Simulation summary

Within r2SCAN molecular dynamics, the recoil ejection of Cl from the surface of aminated monoclinic HfO2(001), with 3.8 bridging NH2 and 3.8 bridging OH per nm², then modified (added HCl: 1.9 per nm²) (kick along the outward normal to the Cl atom, which has 2 Cl-Hf bonds to the surface and lies 0.96 Å below the highest atom, 1.06 nm² cell at 0 K, one trajectory after a recoil of 6.975 eV) is found to have a net upward shift of the chlorine atom 65.68 fs into the trajectory of 3.51 angstrom, a net upward shift of the chlorine atom 77.68 fs into the trajectory of 4.05 angstrom, a net upward shift of the chlorine atom 89.68 fs into the trajectory of 4.56 angstrom and a net upward shift of the chlorine atom 101.68 fs into the trajectory of 5.04 angstrom.